First-principles data

compound  space group  case  method  remark  result
LaBrI$_2$  Cmcm  -  rVV10  -  formation enthalpy -2.1 eV/atom
Ca$_2$AgAl$_7$  P4mm  neutral Al vacancy (site 4 of 5), cell size N$_{atoms}$ = 40  r²SCAN  -  density of electronic states g(E) within roughly 0.4 eV on either side of the Fermi level 0.277 states/eV per atom
TaSnS$_4$  P2$_1$/m  ultrathin sheet, 2-layer slab  r2SCAN+D3(BJ)  -  E$_{vac}$ − E$_F$ 5.7 eV
BaMg$_2$Ag$_2$Ga$_2$(10$\bar{1}$1) surface  R$\bar{3}$m  d$_{slab}$ = 11.6 Å  PET-OMat-S (machine-learned potential)  -  surface energy 0.8 J m⁻²
ordered In$_{0.25}$Al$_{0.75}$P$_{0.5}$Sb$_{0.5}$  R3m  -  GGA-PBEsol  -  transverse wave speed c$_T$ in a polycrystalline solid 2.825 km s⁻¹; Θ$_D$ (elastic) 317.0 K
YbMgSn  P31m  neutral Yb antisite on the Mg site, 27 atoms per supercell, pure elements as reference  r²SCAN  doubtful  defect formation energy 0.1 eV
Fe$_6$PtPdNi$_2$  P4mm  Cr on the Fe site (site 3 of 6), 16.7% Cr doping  GGA-PBEsol  -  density of electronic states g(E) within roughly 0.4 eV on either side of the Fermi level 1.089 states/eV per atom; near-E$_F$ spin polarization -21.54 %; total magnetization of the cell 14.96 Bohr magnetons; highest spin moment of any atom 2.784 Bohr magnetons
Zr3Co8Ni  Cm  neutral Zr vacancy (next to 12 Co and 4 Zr), 36-atom cell  PBEsol+DMFT  -  largest persistent d-electron local moment in the paramagnet 0.562 Bohr magnetons; max. instantaneous d moment 1.530 Bohr magnetons
CsTiTe$_2$(001) surface  C2/c  d$_{slab}$ = 8.8 Å  r²SCAN  -  surface energy 0.5 J m⁻²
MoCo$_5$(10$\bar{1}$0) surface  P$\bar{6}$2m  d$_{slab}$ = 7.5 Å  DFT-LDA  -  E$_{vac}$ − E$_F$ 4.5 eV
SrH4O2Cl2  C2/c  -  RS-DDH  -  calculated largest spacing between adjacent energy levels near the Fermi level 8.343 eV; calculated occupied-unoccupied gap 8.343 eV
SnPtO$_4$(010) surface  Cmmm  d$_{slab}$ = 13.2 Å  HSE  -  electron affinity 6.5 eV
ordered Sn$_{0.1}$Si$_{0.4}$Ge$_{0.5}$  R3m  -  r²SCAN  -  length of lattice vector a 3.999 Å; c-axis lattice parameter 49.15 Å
Ba$_2$PdCuAl$_6$  R$\bar{3}$m  neutral Al vacancy, cell size N$_{atoms}$ = 40  HSE  -  density of electronic states g(E) within roughly 0.4 eV on either side of the Fermi level 0.271 states/eV per atom
Nb$_3$Se$_5$  P1  neutral Se vacancy (site 7 of 10), 48-atom host supercell, Nb-rich regime  GGA-PBEsol  -  defect formation energy 1.6 eV
ZrNbNiSi$_2$(001) surface  C2/m  d$_{slab}$ = 8.2 Å  r2SCAN-L  doubtful: it includes the strain energy of another functional's geometry  surface energy 1.9 J m⁻²
Pd3AgSe6  R3  -  HSE12  doubtful  density of electronic states g(E) within roughly 0.4 eV on either side of the Fermi level 0.291 states/eV per atom
MgLaCu$_2$  -  (10$\bar{1}$0)-oriented film, ~8 Å thick, outermost Cu replaced by Co  DFT-LDA  doubtful  E$_{vac}$ − E$_F$ 3.2 eV
In$_6$P$_3$AsSb$_2$  Pm  Si on the P site (site 2 of 3), sublattice concentration 1/6  HSE  -  calculated occupied-unoccupied gap 0.000 eV
wurtzite GaAs  -  Br on the As site, sublattice concentration 1/24  PET-OMat-S (machine-learned potential)  -  energy of substitution 0.7 eV
2H-NbSe$_2$  -  Cu on the Nb site, sublattice concentration 1/8  r2SCAN+D3(BJ)  -  length of lattice vector a 3.440 Å; c-axis lattice parameter 12.96 Å; ⟨d⟩ from the doped site to its 6 NNs 2.622 Å; change in average atomic volume -0.564 %
KFeMo$_2$O$_8$  P$\bar{3}$m1  neutral native K interstitial, cell size N$_{atoms}$ = 36  HSE12s  -  calculated largest spacing between adjacent energy levels near the Fermi level 3.938 eV; calculated occupied-unoccupied gap 0.000 eV; total magnetization of the cell 14 Bohr magnetons; highest spin moment of any atom 4.149 Bohr magnetons
ordered ZnSn$_{0.75}$Si$_{0.25}$P$_2$  C2  -  LMBJ  -  conduction-band effective mass 0.38 mₑ
Ga$_4$AlN$_2$P$_3$  R3m  -  r2SCAN+SOC  doubtful: it includes the strain energy of another functional's geometry  formation enthalpy -0.4 eV/atom
BiTaO$_4$  P$\bar{1}$  Rh on the Ta site (site 1 of 2), sublattice concentration 1/4  GGA-PBEsol  -  energy of substitution 8.7 eV
Ti3Nb2  I4/mmm  (001) surface, 7.3 Å film  rev-vdW-DF2  -  density of electronic states g(E) within roughly 0.2 eV on either side of the Fermi level 2.126 states/eV per atom
LiLa$_2$CuO$_2$S$_2$  P$\bar{4}$m2  neutral La vacancy, 32 atoms per supercell, pure elements as reference  SevenNet-l3i5 (machine-learned potential)  -  defect formation energy 9.7 eV
Pd$_3$NiCu$_2$  P4/mmm  neutral Pd vacancy (next to 4 Cu and 4 Ni), cell size N$_{atoms}$ = 24  GGA-PBEsol  -  average outward displacement of the defect's nearest neighbors -0.195 Å; max. displacement of host atoms 0.300 Å
CrSCl  P3m1  ultrathin sheet, 2-layer slab  rVV10  -  cleaving energy 0.4 J m⁻²
Fe5Pt4Pd  P2/m  (110) surface, 6.9 Å film  HSE  -  net spin moment 1.9 Bohr magnetons per atom
VRu2Si  P42/mmc  -  optB88-vdW  -  net spin moment 0.1 Bohr magnetons per atom
CoAlCl$_6$  C2  -  rVV10  -  min. optical phonon freq. at Γ (imag. as negative) 119.4 cm⁻¹